First-principles data

Within PBE+D3(BJ), tetragonal BiAuO$_2$ (#99) (remark: doubtful) is found to have a unit cell dimension c of 3.793 angstrom and an average distance from the Au site to its 4 nearest neighbors of 2.320 angstrom.